Co-Zn-Ga-Pb compound Co6ZnGaPb4 [P6/mmm] by HSE12s (remark: doubtful: the cell isn't fully relaxed) => volume 20.6 Å³ per atom
Ga5P3Se3 [Pmm2] by HSE => volume 22.5 Å³ per atom
zirconium tin oxide ZrSnO4 [Cmmm], at 4 GPa by LDA => volume 11.9 Å³ per atom
CInTi2 MAX phase, -0.75% uniaxial strain along [0001] by r²SCAN => volume 14.9 Å³ per atom